Calculated properties

We ran PBEsol on HSE06 geometries on a substitutional Pd impurity at the Mg site in magnesium oxide (MgO) (charge 0, spin 1, about Oh symmetry) and found that its total spin-up minus spin-down population of the Mg atoms is 0.03 electrons, its total spin-up minus spin-down population of the O atoms is 0.74 electrons and its total spin-up minus spin-down population of the Pd atoms is 1.23 electrons.